First-principles data

HSE12s run on PdRb2O2 (Immm) finished: calculated smallest direct gap = 3.752 eV
GGA-PBEsol run on Ti2NbVO8 (Imm2) finished: bulk modulus = 224 GPa
GGA-PBEsol run on (110)-oriented IrMo surface (P4/mmm), film thickness 9.7 Å finished: calculated band gap = 0.0 eV [lab value: bulk IrMo (Pmma): band gap 0 eV (a metal, no gap)]
r²SCAN+D3(BJ)-ATM+SOC run on (100)-oriented Al5ZrSc2 surface (I4/mmm), film thickness 6.1 Å finished: calculated band gap = 0.0 eV
r²SCAN run on PbSnCd2P4 (I-4) finished: bulk modulus = 61 GPa
HSE run on GeSi7C2 (R3m), neutral C self-interstitial (C(i)), 30-site supercell, all Δμ = 0 relative to the elemental phases (remark: doubtful: it includes the strain energy of another functional's geometry) finished: formation energy = 2.5 eV
HSEsol run on GaV4MgC2 (P-6m2) finished: calculated band gap = 0.0 eV
DFT-LDA run on Al3Ag3Co (R3m) finished: density of states within about 0.4 eV of the Fermi level = 0.549 states/eV per atom, spin polarisation near the Fermi level = -24.76 %, largest spin moment on one atom = 0.833 μB
r²SCAN+D3(BJ) run on ReWNb2Se8 (Pmm2), Bi on the Re site (Bi(Re)), 1 out of 4 (remark: doubtful) finished: density of states within about 0.4 eV of the Fermi level = 0.308 states/eV per atom, net spin moment of the cell = 5.991 μB, largest spin moment on one atom = 0.521 μB
r²SCAN run on AgPd14Hf (P4/mmm), neutral Pd vacancy defect (Vac(Pd)) (site 5 of 5), 32-site supercell, all Δμ = 0 relative to the elemental phases finished: formation energy = 1.4 eV
r²SCAN+D3(BJ) run on MoTaS3Se (Cm), two-dimensional structure, 1-layer slab finished: mean distance to the nearest neighbour = 2.446 Å, height between the outermost atoms = 3.245 Å, lattice constant a = 3.299 Å, lattice constant b = 5.709 Å
GGA-PBEsol run on Ni4CoFe5 (P4/m) finished: density of states within about 0.2 eV of the Fermi level = 0.850 states/eV per atom, spin polarisation near the Fermi level = -32.94 %, shear modulus (Hill average) = 94.82 GPa, Young's modulus (Hill average) = 245.6 GPa, elastic constant C11 = 286.0 GPa, elastic constant C12 = 118.0 GPa